DFT results

Mg₅Zn₂O₇ (C2/m, No. 12); DFT-PBEsol; electron band mass: 0.28 m_e
ordered PtGe₀.₂₅Si₀.₇₅ (Cmc2₁, No. 36), (001) in-plane biaxial strain of -1%; DFT-PBEsol; electronic DOS in a window of about ±0.4 eV centered on the Fermi energy: 0.248 states/eV per atom; E_strain: 2.725 meV atom⁻¹; mean in-plane stress (negative in compression): -2.740 GPa
TiSi₅N₈ (I-4, No. 82); GFN1-xTB (tight binding); lowest optical phonon frequency at Γ (imaginary shown as negative): 181.3 cm⁻¹
TiReS₂Se₂ (Pm, No. 6), (001)-plane biaxial strain: +2%, cell clamped out of plane; PBE+D3(BJ); avg. NN distance rNN: 2.447 Å; distance from titanium to the closest atom in its first coordination shell: 2.397 Å; largest Ti–ligand distance in the first coordination shell: 2.567 Å